Calculated properties

compound, symmetry, theory, modulus of elasticity in shear [GPa], modulus of elasticity in tension [GPa]
Mg13Cd4Al12, I-43m, r²SCAN, 27, 69